Computed values

ZnTe/In0.875Al0.125P heterostructure, strained to InAs0.3125P0.6875 (110) | HSE06 + SOC | VBO (first layer − the second layer) 0.470 eV | computed band gap of the first layer 2.01 eV | computed band gap of the second layer 1.36 eV
rhombohedral GaF3(10-14)/orthorhombic P2O5(100) | r²SCAN+rVV10 with HSE06 band edges | VBO (film − the substrate) -1.39 eV | CBO (film − the substrate) -1.24 eV
tetragonal BaWO4(001)/tetragonal BaCu2O2(001) | r²SCAN+rVV10 with HSE06 band edges | VBO (film − the substrate) -3.37 eV | CBO (film − the substrate) 0.257 eV
MgRu/amorphous SiO2 | r²SCAN with HSE06 band edges (remark: a learned potential made the glass; doubtful) | Schottky barrier to the valence band 5.97 eV